Computed values

* Sb8Te3 in No. 12: optB86b-vdW DOS within ~0.4 eV of E_F 0.206 states/eV per atom
* Sc4InBiN2 in No. 187: GGA-PBEsol formation energy -1.29 eV atom⁻¹
* Na2MgSnSe4 in No. 82: PET-OMat-S (machine-learned potential) (remark: doubtful: it relaxed to a cell whose proportions differ from the given one's by over 8%) elastic stiffness c44 12.66 GPa, Poisson's ratio (Voigt–Reuss–Hill average) 0.348, longitudinal sound velocity v_l (polycrystalline) 3.227 km s⁻¹, transverse wave speed c_T in a polycrystalline solid 1.558 km s⁻¹, Debye temperature from elastic constants 166.3 K
* Cr3N2 in No. 167, (0001) face, 7.1-Å-thick slab: DFT-LDA calculated energy band gap 0.00 eV
* Zr10Si7 in No. 162: DFT-LDA DOS within ~0.4 eV of E_F 0.609 states/eV per atom
* SrHN in I4mm: HSE volume 14.3 Å³/atom
* CuAl5 in No. 47, (110) face, 4.5-Å-thick slab: HSE (remark: doubtful: it includes the strain energy of another functional's geometry) specific surface energy 0.87 J m⁻²
* BaSrIn in No. 216: r²SCAN+SOC (remark: doubtful: it includes the strain energy of another functional's geometry) formation energy -0.35 eV atom⁻¹
* Pd3AsSe in C2/m, (001) surface, 12.8 Å film: r²SCAN ⟨d_NN⟩ 2.456 Å, film thickness (nucleus to nucleus) 10.33 Å, min. internuclear distance 2.405 Å
* Ag4In in R-3m, (10-11) surface, 5.1 Å film: DFT-LDA DOS within ~0.2 eV of E_F 0.320 states/eV per atom
* Co2AlSi2 in No. 164, Pd atom occupying a Co lattice site (PdCo), substitution level 1/12: OFR2 DOS within ~0.4 eV of E_F 0.289 states/eV per atom
* MgO in No. 186, (10-10) face, 11.3-Å-thick slab: revTPSS (remark: doubtful: it includes the strain energy of another functional's geometry) specific surface energy 1.55 J m⁻² [measured: MgO (Fm-3m): mean surface energy = 1 J/m² (298 K, in vacuum or inert gas)]
* Ta2MoN3 in No. 26: HSE DOS within ~0.4 eV of E_F 0.334 states/eV per atom
* Y2Pd4CuGa3 in No. 115, neutral Ga-on-Cu antisite (GaCu), 40-atom supercell, elemental reference states: r²SCAN E_form -0.74 eV
* Ir2MnTe6, (010) surface slab, slab thickness of about 8 Å, indexed in the ordered cell, Ir atoms nearest the surface replaced with Nb: HSE DOS within ~0.2 eV of E_F 0.324 states/eV per atom, spin polarization near the Fermi level 22.67 %, largest atomic spin magnetic moment 4.440 Bohr magnetons
* ZnTe in F-43m, P substituting for Zn, 1 in 16: HSE (remark: doubtful: the cell's symmetry or starting geometry may have kept it from a lower structure) calculated largest energy gap near the Fermi level 0.712 eV, calculated energy separation between the highest filled and lowest empty states 0.244 eV [measured: undoped ZnTe (F-43m): band gap = 2.26 eV (bulk)]
* SrSn2Te3 in No. 26, (110) face, 8.0-Å-thick slab: r²SCAN specific surface energy 0.30 J m⁻²
* IrCo2Al3 in No. 123: BEEF-vdW DOS within ~0.4 eV of E_F 0.363 states/eV per atom, spin polarization near the Fermi level 16.04 %, largest atomic spin magnetic moment 0.204 Bohr magnetons
* Lu2MnSe4 in No. 141, Ca atom occupying a Lu lattice site (CaLu), substitution level 1/8: GGA-PBEsol ΔE_sub 1.02 eV
* ZrTi2Pt3Si3 in No. 156, (11-20) face, 8.4-Å-thick slab: TM electron affinity 3.93 eV
* BaSeAsPO8 in No. 8: sX-LDA calculated energy band gap 3.50 eV
* Mg8Ga in No. 139: r²SCAN+D3(BJ) calculated energy band gap 0.00 eV
* VGaO3 in No. 63, (010) face, 18.1-Å-thick slab: HSE (remark: not the ground state; doubtful: the cells may be in different spin or electronic states, so their differences needn't come from the stated change) electron affinity 2.41 eV
* Ag2HPO4 in P3112, Pb substituting for Ag (5-fold site), 1 in 6: MACE-MPA-0 (machine-learned potential) ΔE_sub -1.17 eV
* Co13Au2Ni12 in No. 139, long dopant–dopant distance: optPBE-vdW (remark: doubtful: it includes the strain energy of another functional's geometry) binding energy E_b of the defect pair (negative for attraction) -0.179 eV
* Au2Cu in I4/mmm, (001) surface, 11.4 Å film: r²SCAN+rVV10 (remark: doubtful) WF 5.05 eV
* KAgF5, (100) surface slab, slab thickness of about 13 Å, indexed in the ordered cell, F atoms nearest the surface replaced with Br: HSE WF 8.01 eV
* Ti3ZnC2 in No. 194, neutral missing Ti atom (VTi) (6-fold site), 48-atom simulation cell: r²SCAN+D3(BJ)-ATM DOS within ~0.4 eV of E_F 0.518 states/eV per atom
* SrPdP in P63/mmc, (11-20) surface, 6.1 Å film: TM WF 3.24 eV
* BaSrGa6Al2 in P4mm: r²SCAN volume 22.0 Å³/atom
* SrNiSi2 in No. 160, (11-20) face, 5.8-Å-thick slab: GGA-PBEsol specific surface energy 1.03 J m⁻²
* TbNiAl2 in No. 63: GGA-PBEsol volume 17.2 Å³/atom